* one added water molecule (whole or as two hydroxyls) in amorphous In-Ga-Zn oxide (In:Ga:Zn = 2:1:1), mean over sites beside voids: hybrid DFT (HSE06) (remark: a learned potential made the glass; not checked against measurements, and a related check on crystals missed) energy as two hydroxyls less that as the whole molecule -0.53 eV